DFT results

Crystal, System, Functional, Remark, Base-10 logarithm of the rate constant k (s⁻¹) for crossing the activation barrier at 25 °C, Base-10 logarithm of the rate constant k (s⁻¹) for crossing the activation barrier at 250 °C, Base-10 logarithm of the rate constant k (s⁻¹) for crossing the activation barrier at 600 °C
slab of Si(110) whose top-layer atoms are each capped with one H, "etch step (*Si)(*SiH)SiF2 → the surface without it + SiF2(g) (SiF2 leaving; once the site has reacted with 1 HF), 1.25 nm² surface cell", transition-state theory on rev-vdW-DF2//r2SCAN+rVV10, r2SCAN+rVV10 missed its lab check on barriers, -18.2, -4.5, 2.9